r2SCAN+rVV10 gives the reaction LaCp3 → C15H14La* + H* (by C-H scission, on the surface's metal atoms; LaCp3 = tris(cyclopentadienyl)lanthanum) at a full inhibitor layer of aniline (bound by aniline → C6H6N* + ½ H2; 4.5 per nm²) on clean TiN(100) (slab cell with a surface area of 1.78 nm²) (remark: not checked against measurements; its electronic state is in doubt; other bonds change too) an activation barrier (from the adsorbed state) of 2.95 eV. HSE06-D3(BJ)//r2SCAN+rVV10 gives the reaction Mo(PhEt)2 → Mo(PhEt)* + PhEt (Mo(PhEt)2 = bis(ethylbenzene)molybdenum) on amorphous HfO2 with 6.7 OH per nm² (1.19 nm² cell) (remark: r2SCAN+rVV10 missed its lab check on barriers; a lower path may exist; an approximate top, which may be no true saddle; crowded by its periodic images; its electronic state is in doubt; one patch of a glass that a learned potential made; the saddle covers only part of the step) an activation barrier (from the adsorbed state) of 2.17 eV and a transition-state energy (relative to the separated reactants) of 0.52 eV.